* Mn2Fe [C2/m], (100) surface, 17.3 Å film: BEEF-vdW work function 4.60 eV
* Pt2GeSi2 [P2_1/m, no. 11], (010) slab, film thickness 5.4 Å: HSEsol+SOC work function 4.71 eV
* B2 AgLa, (110) slab, film thickness 15.9 Å: GGA-PBEsol work function 2.85 eV
* Cu3Pd3Cr [P6_3/m, no. 176], (0001) slab, film thickness 8.8 Å: r²SCAN (remark: not the ground state) work function 4.84 eV
* Sc5Si2Te2 [Cmce, no. 64], (100) slab, film thickness 14.2 Å: GGA-PBEsol work function 3.82 eV
* CuAg4La5 [P4/mmm, no. 123], (101) slab, film thickness 7.2 Å: vdW-DF-cx work function 2.41 eV
* ordered Ge0.5Si2.5C [P3m1, no. 156], (11-20) slab, film thickness 8.4 Å: WC work function 4.52 eV
* Al2Ru3Ta [P4/mmm, no. 123], (110) slab, film thickness 6.5 Å: HISS+SOC work function 4.74 eV